Calculated properties

compound, space group, functional, remark, "E_mix (ref. PdTe₂ and HfTe₂, both P3̄m1) [meV atom⁻¹]"
rhombohedral PdHf₂Te₆, No. 148, PET-OMAD-S (machine-learned potential), doubtful: the cell and its end members may not have kept one structure, 100.4